Simulation summary

The band of the Si-O stretch of OH bonded to Si (mixed with the bend of OH bonded to Si; motion of the slab's own bonds; the lower in wavenumber of 2 such; 3 modes per cell) at the reacting site after the step O-MoOCl3* + H → O-MoOCl2* + HCl (earlier: MoOCl4 binds at O-H and loses Cl as HCl) on α-cristobalite SiO2(101) surface with 4.9 single silanol groups per nm² (cell area 1.6 nm²) was studied in r2SCAN+rVV10 (remark: such values missed their lab check in r2SCAN+rVV10; the product may have lower forms), where its harmonic wavenumber (intensity-weighted mean) equals 897 cm-1 and its harmonic wavenumber with D in place of H equals 850 cm-1.

Within rev-vdW-DF2//r2SCAN+rVV10, MeOH adsorbed on 4H-SiC(000-1), with one H on each top C atom (coverage 1.02 per nm², intact) (remark: not checked against measurements) is found to have an adsorption energy (negative if bound) of -0.21 eV.

boron in place of an tantalum atom in amorphous TaB2 (site average) was studied in DFT-r2SCAN (remark: a learned potential made the glass), where its Bader charge of B equals -0.32 e, its Bader volume of B equals 8.8 Å³, its magnetic moment of B equals 0 μB and its distance from B to its nearest atom equals 1.73 Å.

A neutral Se atom on P's site in H-covered 2×2 InP(001) surface (1.39 nm² periodic cell with one H atom on every dimer) was studied in RPBE//r2SCAN+rVV10 (remark: r2SCAN+rVV10 missed its lab check; the dopant has lost some of that site's bonds), where its segregation energy from the ninth atomic layer to the top atomic layer (a threefold site next to one anion) (negative if favourable) equals -0.27 eV.

The reaction O-H* + ZrBr4 → O-ZrBr3* + HBr (first ligand exchange) on hydroxylated α-Al2O3(0001) surface bearing 15.3 bridging OH per nm² (1.37 nm² supercell) was studied in HSE06-D3(BJ)//r2SCAN+rVV10 (remark: not checked against measurements), where its adsorption energy before reaction (negative if bound) equals -3.19 eV, its reaction energy (from the separated reactants to the separated products) equals -1.69 eV and its reaction energy (from the separated reactants to the separated products, at the best site found) equals -2.20 eV.

Within r2SCAN+rVV10, Au_6/CH3–Si(111) (one CH3 on each top-layer Si atom) (remark: this method missed its lab check; reactions weren't searched for, so a lower one may exist) is found to have an energy of a form that breaks surface bonds, relative to the lowest intact form of -2.03 eV.

a missing oxygen atom near the interface of o-HfO2(100) on a-SiO2 (1.8 Å on the HfO2 (orthorhombic) side of interface 1, site bonded to 3 hafnium atoms) was studied in DFT-r2SCAN (remark: one site in one model; the same calculation in HSE06 missed its lab check), where its effective correlation energy U (charge 0) equals 1.04 eV and its effective correlation energy U (charge -1) equals -0.27 eV.

Within RPBE at r2SCAN's lattice, the H interstitial adjacent to a La-for-Hf substitution (H_i–La_Hf) in polar orthorhombic HfO2 (Pca21, orthorhombic) (charge -2, C1 symmetry, local vibrational mode: the 3rd highest of 3) is found to have a harmonic wavenumber of 1199 cm-1.

Within DFT-r2SCAN, an O atom (neighbours Zn at 1.96 Å (which has 4 O), Zn at 1.99 Å (3 O), In at 2.11 Å (5 O), In at 2.46 Å (6 O); 3.05 Å from the defect) at interstitial H (charge -1; as H on metal; nearest metals Zn at 1.6 Å, Zn at 1.7 Å, Ga at 3.0 Å, Ga at 3.1 Å and Zn at 3.6 Å) in a-InGaZnO (In:Ga:Zn = 1:1:4) (remark: such values missed their lab check; a learned potential made the glass; usually not the lowest form at this charge) is found to have a quadrupole coupling C_Q of ¹⁷O of 1.82 MHz and a field-gradient asymmetry η of 0.64.

Within RPBE//r2SCAN+rVV10, the reaction La* + Cl* + H2(g) → LaH* + HCl(g) at a top La atom (originally bonded to 8 Cl) on (10-10) facet of LaCl3 (1.96 nm² surface cell) (remark: not checked against measurements) is found to have a reaction energy of the ligand's uptake of 1.76 eV.

Within DFT-HSE06, an As-for-Ge substitution (As_Ge) in argutite (GeO2) (overall spin moment 1 μB when the defect charge is 0, 0 μB when it is -1) (remark: one charge is never the lowest (negative U); from an extrapolated curve; such values missed their lab check) is found to have a relaxation energy (charge -1, from the geometry of charge 0) of 1.01 eV and a Huang Rhys factor (charge -1, from the geometry of charge 0) of 14.

C diffusing interstitially in trigonal V2N (P-31m, trigonal) (via kick-out of N by C, along the fastest direction [001], p(CH4) = p(H2) = 1 bar, assuming a dilute solution and no compound formation) was studied in r2SCAN+rVV10 + harmonic transition-state theory on rescaled r2SCAN geometries and vibrations (remark: not checked against measurements; the lowest interstitial has a host atom off its site, which may take a high barrier to reach; in the undisturbed crystal it would dissolve less, bind to vacancies more strongly and perhaps move faster; one saddle of the network is mostly a move of host atoms, with an assumed prefactor; beyond the dilute limit, so only a formal value), where its log10 of the permeability in atoms/(m s) (400 °C) equals 2.6 and its log10 of the permeability in atoms/(m s) (800 °C) equals 12.1.

Randomly placed Y vacancies in YAl (Cmcm) (6.2 per 100 lattice sites, or 12% of the Y sites) was studied in r2SCAN on PBEsol geometries (remark: even the perfect host changes shape in PBEsol, so it may not keep this structure; the lattice partly rebuilt itself on relaxing; a cell changed shape, which a film might not allow), where its density of states at the Fermi level equals 0.77 states/(eV atom).

Within r2SCAN on HSE06 geometries, a Si-for-As substitution adjacent to an O-for-As substitution (Si_As–O_As) in ZB GaAs (charge -1, spin 1/2, about C1 symmetry, nucleus: Ga with 3 As at 2.46 to 2.47 Å, with the most spin) (remark: this charge is never the stable one; the isotropic part lacks core polarization; in a test radical the isotropic part was over 25% off the all-electron value) is found to have an isotropic ⁶⁹Ga hyperfine coupling a of 1759 MHz and an axial ⁶⁹Ga hyperfine coupling b (A∥ = a + 2b) of 77.6 MHz.

Within r2SCAN with HSE06 band edges, a S-for-O substitution (S_O) in C-type La2O3 is found to have a zero phonon line (electron capture at charge +2) of 2.81 eV, a relaxation energy (electron capture at charge +2) of 2.04 eV, a mean phonon energy (electron capture at charge +2) of 43 meV, a lower bound on the Huang Rhys factor (electron capture at charge +2) of 47.0 and a classical barrier to nonradiative capture (electron capture at charge +2) of 0.07 eV.

Within LAK on r2SCAN geometries, heavily Sn-doped AlN (P6₃mc) at a doping level of 6.7×10²⁰ cm⁻³ (1.39% of Al replaced) (without spin-orbit coupling, periodic arrangement of neutral dopant atoms, undoped bulk r2SCAN cell dimensions) (remark: not checked against measurements) is found to have a magnetic moment per dopant of 1 μB, a magnetic moment on Sn of 0.18 μB and a magnetic moment on Sn's neighbors of 0.47 μB.